PBEsol + Boltzmann transport with a constant relaxation time run on Pt₂Sn₃ (space group P6₃/mmc), structure optimized with r2SCAN (remark: the same calculation in r2SCAN missed its lab check on Hall coefficients for a constant mean free path; so anisotropic that a polycrystal's value can lie far from the mean) finished: ordinary R_H (B ∥ a, B → 0, 295 K) = 2.02 ×10⁻¹⁰ m³/C, low-field ordinary Hall coeff. (295 K, B ∥ c, n-type negative) = 1.02 ×10⁻¹⁰ m³/C, ordinary R_H at 295 K (low-field limit, directional average, negative if electron-like) = 1.69 ×10⁻¹⁰ m³/C
PBEsol + Boltzmann transport with a constant mean free path run on Mg5Ga2 (space group Ibam), r2SCAN structure, axes c < a < b (remark: the same calculation in r2SCAN missed its lab check; the mean Hall coefficient's sign depends on the scattering that is assumed) finished: 1/(e·abs(mean R_H)) at 295 K = 42.3 ×10²² cm⁻³, carrier Hall mobility normalised to a mean free path of 1 nm at 295 K = 0.102 cm2/V·s
RPA@r²SCAN on r²SCAN+rVV10 geometries run on tetragonal (P42/nmc) HfO2, clamped to the polar phase's (001) plane at 0% biaxial strain, in its own lowest orientation (remark: the same calculation in r2SCAN+rVV10 missed its lab check) finished: total energy relative to the ferroelectric orthorhombic (Pca2_1) film = 83.0 meV per formula unit
r²SCAN+rVV10 run on (Zn, Si)-codoped AlN in the rocksalt structure (16.7% and 16.7% of cation sites, respectively), σ = 0, single SQS configuration, Al₃₂Zn₈Si₈N₄₈ finished: effective coordination number of N = 5.7, mean bond length around N = 2.014 Å
r²SCAN+rVV10 run on polar orthorhombic (Pca21) ZrO2 with Sr on 6.25% of the cation sites and Mo on 6.25% of the cation sites, stress-free, one quasi-random Zr28Sr2Mo2O64 cell, single domain, axis 1 the long one and 3 along the polarization as counted from fluorite (remark: functionals disagree widely) finished: clamped-ion piezoelectric constant e33 = 0.63 C/m2, e33 − e33^(0), with e33^(0) the clamped-ion term = -3.45 C/m2
CCSD(T)//ωB97X-D3(BJ) run on gas-phase bond fission of RhClBr₂ yielding RhBr₂ + Cl (remark: not checked against measurements; a ground state's spin is unsure) finished: bond strength (BDE, 0 K) = 2.27 eV
r²SCAN+rVV10 run on an SnS-type monolayer of SnTe, at +2% biaxial strain, uniform polarization reversal at fixed lattice, at the transition state (remark: not checked against measurements) finished: shortest Sn–Te interatomic distance for Sn with 5 neighbours = 2.89 Å, maximum Sn-Te distance for Sn with 5 neighbors = 3.52 Å
r²SCAN ΔSCF run on β-Ga₂O₃, pair made of an O-site vacancy and a Ga-site vacancy, charge -1, on the Ga site with 4 O at 1.84 to 1.87 Å, the Ga site with 4 O at 1.84 to 1.87 Å, the O site with 3 Ga at 1.84 to 1.94 Å and the Ga site with 4 O at 1.84 to 1.87 Å, atom: O with 3 Ga at 1.89 to 1.94 Å, 2.0 Å from the defect (remark: such values missed their lab check) finished: O 1s XPS chemical shift vs. the equivalent site in the defect-free crystal = -1.65 eV, O 1s XPS chemical shift vs. the mean of all oxygen sites in the defect-free crystal = -1.54 eV, O 1s initial-state CLS vs. the equivalent site in defect-free bulk = -1.72 eV, core-hole screening component of the oxygen 1s XPS chemical shift vs. the same crystallographic site in the defect-free crystal = 0.07 eV
rev-vdW-DF2 run on the reaction CH3C(O)CHC(CH2)O* + O* → CH2C(O)CHC(CH2)O* + OH* on Pt(111) (remark: this method missed its lab check; the barrier may be too low, as DFT didn't follow the whole path) finished: activation energy E_a (reference: reactants adsorbed separately) = 0.96 eV
r2SCAN run on GaN (space group P63mc), Sc on Ga's site at the extrinsic stacking fault on (0001), charge 0 (remark: not checked against measurements) finished: segregation energy at the site closest to the fault plane (negative = bound) = 0.109 eV, ΔE_seg (most favorable site near the fault, negative = segregation favored) = 0.018 eV, change in fault energy per 1% of sites, estimated for a dilute random solid solution = 6.3 mJ/m²
PBE0-D3(BJ)//ωB97X-D3(BJ) run on the gas-phase dissociative electron attachment e⁻ + GeH(OH)3 → GeH(OH)2 + OH⁻ (remark: not checked against measurements) finished: 0 K thermochemical threshold energy = 2.76 eV
HSE06 on r²SCAN geometries run on amorphous In₂O₃ (a-In₂O₃), O atom (bonded to 4 In; 3.40 Å from the defect) at interstitial H (charge +1; as a hydroxyl; nearest metals In at 2.7 Å, In at 2.7 Å, In at 2.7 Å, In at 2.8 Å and In at 2.9 Å) (remark: such values missed their lab check; a learned potential made the glass) finished: C_Q (e²qQ/h) of ¹⁷O = 2.11 MHz
r²SCAN+rVV10 run on amorphous SiO2 with 1.4 free OH per nm², top Si atom (originally bonded to 4 O) carrying 1 Me2amd (the surface has 1 H on its O atoms; Me2amd = N,N'-dimethylacetamidinate), 1.45 nm² cell (remark: a state may be metastable; one patch of a glass that a learned potential made; the site is in a strained three-membered ring; the surface is metastable, as it has a lower form) finished: atomic charge of Si from Bader analysis = 3.32 e, net Bader charge of all ligands = -0.74 e, outward displacement Δz of the silicon atom = -0.22 Å, minimum Si-surface bond length = 1.61 Å, residual coordination number of the Si atom to the surface = 2
HSE06 on r²SCAN geometries run on a-InGaZnO₄ obtained at a quenching rate of 270 K ps⁻¹, Ga atom (bonded to 4 O; 3.33 Å from the defect) at interstitial H (charge +1; as a hydroxyl; nearest metals Zn at 2.5 Å, In at 2.8 Å, In at 2.8 Å, Ga at 3.0 Å and In at 3.1 Å) (remark: such values missed their lab check; a learned potential made the glass) finished: C_Q (e²qQ/h) of ⁷¹Ga = 19.2 MHz
ωB97M-V/SMD//B3LYP-D4 run on the aqueous cleavage of the Zn-O bond of Zn(OH)(H2O)2-OSn(OH)3 (a cluster model of an oxide of In, Ga, Zn or Sn, such as IGZO or ITO) by HF2⁻, 3 further explicit waters, etchant at 1 mol/L, a path on which the metal first binds the new group (remark: this method missed its lab check; includes the metal's uptake of water; the metal may hold too few waters; forms with a further bridge, which can be much lower, were left out) finished: product complex (PC) electronic energy relative to infinitely separated reactants = -178.5 kJ mol⁻¹
LAK on r²SCAN geometries run on amorphous In-Ga-Zn oxide (In:Ga:Zn = 2:1:1), Zn atom (bonded to 4 O; 3.05 Å from the defect) at interstitial H (charge -1; as H on metal; nearest metals In at 1.8 Å, In at 2.3 Å, Zn at 2.4 Å, Zn at 3.0 Å and Zn at 3.1 Å) (remark: such values missed their lab check; a learned potential made the glass; usually not the lowest form at this charge) finished: ⁶⁷Zn quadrupole coupling constant (C_Q) = -19.7 MHz
B3LYP-D4/C-PCM run on first transition state in the aqueous oxidation of the Si-Sn bond of SiH2(OH)-SnH3 (a cluster model of SiGeSn) by H2O2, 3 further explicit waters, etchant at 1 mol/L, multistep oxidation; at this point: Si-O forms, Si-Sn breaks and H transfer finished: Si–Sn(leaving group) distance = 2.721 Å, abs(ν_imag) = 520 cm-1, length of the partially formed Si-O bond = 1.946 Å, forming bond–leaving group bond angle = 174 °
r²SCAN ΔSCF on r²SCAN+rVV10 geometries run on gaseous pyridine, C atom (bonded to H and 2 C; the lower in binding energy of 2 such; one of 2 alike), isolated gas-phase molecule finished: C 1s core ionization energy (vacuum-level reference, calibrated using one measured peak) = 290.70 eV, C 1s binding energy shift relative to C bonded to 4 H in gas-phase CH₄ = -0.14 eV, C 1s BE shift, initial-state part (reference: C bonded to 4 H in gas-phase CH₄) = 1.06 eV, final-state contribution to the C 1s core-level shift relative to C bonded to 4 H in gas-phase CH₄ = -1.20 eV
PBEsol ΔSCF on r²SCAN+rVV10 geometries run on bare Co(0001) surface, surface Co atom (bonded to 9 Co, and to 2 F of the adsorbate; 0.1 Å above the adsorbate-free surface's top heavy atom) beside reacted ClF3 (split into Cl (on Co) and 3 × F (on Co)), surface coverage 1.19 nm⁻² (remark: its lab check passed, but had no case like this; its calibration, in a metal, may not carry over; other products may be lower; about the mean of a spin-split line) finished: Co 2p3/2 BE (vs. E_F, one-point calibration to experiment) = 778.20 eV
LDA run on Gd-doped wurtzite AlN with Gd on 33.3% of cation sites, (0001) thin film, in-plane biaxial strain -1%, one Al₃₂Gd₁₆N₄₈ quasirandom supercell, homogeneous ferroelectric switching along the path through the planar h-BN-like configuration (remark: not checked against measurements) finished: polarization switching barrier = 411.1 meV per formula unit, total energy change on polarization reversal with the dopant configuration frozen = 3.1 meV per formula unit
PBE0-D3(BJ) on r²SCAN+rVV10 geometries run on organosilicate glass (SiCOH) with two methyl groups to three Si (modelled as Si27C18O45H54), reaction Si-O + H2S → Si-SH + H-O of one molecule with one Si-O bond, at one 1.62 Å bond picked as typical, with the attacked Si bonded to 4 O, and the leaving O to 2 Si at an angle of 139° to the bond (remark: not checked against measurements; the glass is a bond-switching model) finished: energy of the molecular precursor state relative to the gas-phase molecule plus the empty glass = -0.42 eV
rev-vdW-DF2 run on Mo(HI)(NH)I₃ adsorbed on the Mo/N-terminated (001) surface of β-Mo₂N (remark: the program warned about an electronic state; some starts fell apart, so it may be short-lived) finished: net atoms-in-molecules (AIM) charge of the adsorbate = -1.16 e, adsorption-induced work function change at a coverage of one adsorbate per 1.08 nm² = -0.40 eV, ω_max of the adsorbate (harmonic) = 3360 cm-1
optB88-vdW//rev-vdW-DF2 run on SiHCl₃ on (110)-oriented tetragonal MoSi₂ with a mixed Mo/Si terminating layer (remark: the same calculation in rev-vdW-DF2 missed its lab check on binding energies) finished: ΔG_ads (harmonic approximation, 200 °C, 10 Pa) = -0.54 eV, ΔG_ads (harmonic approximation, 300 °C, 10 Pa) = -0.29 eV, ΔG_ads (harmonic approximation, 400 °C, 10 Pa) = -0.04 eV
PBEsol run on Lu-doped wurtzite GaN with Lu on 8.33% of cation sites, (0001) film under -3% biaxial strain, one quasirandom Ga₄₄Lu₄N₄₈ supercell, lowest of the unconstrained polarization-reversal paths found, 48 f.u. reversed (remark: not checked against measurements) finished: polarization switching barrier = 110.4 meV per formula unit
ωB97X-D3(BJ) run on gaseous BBr2I⁻, doublet, anion of: dibromoiodoborane finished: centre-to-ligand B–Br distance = 1.996 Å, r(B-I) = 2.217 Å, angle between two B–Br bonds = 113 °, θ(Br–B–I) = 113 °
PBE0-D4//rev-vdW-DF2 run on solid Ag(C8H23Si3)(C11H20N2) (C8H23Si3 has SMILES CC[Si-]([Si](C)(C)C)[Si](C)(C)C, C11H20N2 has SMILES CC(C)(C)n1[c-][n+](C(C)(C)C)cc1), molecular crystal in the P-1 structure, primitive cell of 2 formula units (remark: the same calculation in rev-vdW-DF2 missed its lab check on differences between like compounds) finished: magnitude of the static lattice energy (vibrations neglected) = 137.2 kJ mol⁻¹, ΔH_sub(298 K) = 133.4 kJ mol⁻¹, D4 dispersion contribution to the static sublimation energy = 148.3 kJ mol⁻¹
ωB97M-V//ωB97X-D3(BJ) run on the gas-phase ion-pair formation e⁻ + BMeEt → BEt⁺ (rearranged) + CH3⁻ + e⁻ (remark: not checked against measurements) finished: 0 K thermochemical threshold energy = 11.64 eV
RPBE ΔSCF on r²SCAN+rVV10 geometries run on bare TiSi₂ (001) substrate (C54 phase), Cl atom (bonded to Hf, and to Ti of the surface; one of 3 alike) of intact adsorbed HfCl4, surface coverage 0.64 nm⁻² (remark: not checked against measurements; the thin slab distorts; the surface is metastable, as it has a lower form; partly dissociated, with a bond stretched by over 18%) finished: ΔBE(Cl 2p3/2) vs. Cl bonded to Hf in HfCl₄(g) (adsorbate-free surface work function Φ added) = -3.28 eV
transition-state theory on HSE06-D3(BJ)//r²SCAN+rVV10 run on Si(100)-(2×1), with one H on each dimer atom, carrying the product of Si-H* + MoCl5 → Si-MoCl4* + HCl, reaction MoCl4* + H2 → MoHCl3* + HCl, 1.18 nm² cell, gas at 10 Pa (remark: not checked against measurements) finished: activation energy for reaction out of the adsorbed state from the Arrhenius equation at 250 °C = 0.69 eV, log10 k_fwd (k_fwd in s⁻¹, adsorbed reactant) at 250 °C = 2.5, log10(k_−1/s⁻¹) for the reverse step at 250 °C = 9.9, Arrhenius activation energy of the gaseous product's desorption step, 250 °C = 0.14 eV, lg(k_des/s⁻¹) for gaseous product desorption, T = 250 °C = 12.5, log10 of the reactive uptake coefficient at 250 °C = -9.6
r2SCAN run on TiN (space group Fm-3m), stretched along [211], otherwise unconstrained finished: E_strain at tensile strain ε = 1% = 1.5 meV/atom, E_strain at tensile strain ε = 2.5% = 8.7 meV/atom, E_strain at tensile strain ε = 5% = 32.8 meV/atom, E_strain at tensile strain ε = 7.5% = 69.9 meV/atom, E_strain at tensile strain ε = 10% = 117.1 meV/atom, E_strain at tensile strain ε = 12.5% = 171.2 meV/atom
r²SCAN+rVV10 run on ZnO:Mg (16.7 cat%), layered hexagonal structure with the layers fixed flat, -1% biaxial strain relative to the wurtzite phase's (0001) plane, one Zn₄₀Mg₈O₄₈ SQS cell (remark: not checked against measurements) finished: unit-cell edge length a = 3.199 Å, c-axis length = 4.749 Å
r²SCAN + Boltzmann transport with a constant mean free path run on SnNb₃S₆ (space group P6₃/mcm), structure optimized with r2SCAN (remark: this method missed its lab check; so anisotropic that a polycrystal's value can lie far from the mean; numerically unsure, as it hardly conducts in one direction) finished: ordinary R_H (B ∥ a, B → 0, 295 K) = 14.2 ×10⁻¹⁰ m³/C, low-field ordinary Hall coeff. (295 K, B ∥ c, n-type negative) = 15.7 ×10⁻¹⁰ m³/C, ordinary R_H at 295 K (low-field limit, directional average, negative if electron-like) = 14.7 ×10⁻¹⁰ m³/C